DFT results

Calculations on Cs2ThBr3Cl2I [Fmm2] with r2SCAN (remark: doubtful: the cell and its end members may not have kept one structure) yield a mixing energy relative to Cs2ThBr5I and Cs2ThCl5I in the I4mm structure of -0.492 meV/atom.